DFT results

Formula  Space group  Theory  Calculated density [g/cm3]  Energy relative to competing phases [meV atom⁻¹]  Atomisation energy per atom [eV per atom]
B2O6SnZr  R-3, No. 148  DFT (r2SCAN)  4.48  81  6.46
ordered Cd0.5Zn0.5Te  I-42d, No. 122  DFT (r2SCAN)  5.64  4  2.33